DFT results

The band of the rock of CH3 bonded to Si (the 3rd highest in wavenumber of 3 such; 4 modes per cell) on amorphous SiO2 slab terminated with 2.1 O-Si(CH3)3 and 2.1 OH per nm² of surface (slab model with a cell area of 1.5 nm²) was studied in rev-vdW-DF2 (remark: such values missed their lab check in r2SCAN+rVV10; one small patch, and a learned potential made the glass), where its harmonic vibrational frequency (intensity-weighted average) equals 668 cm⁻¹.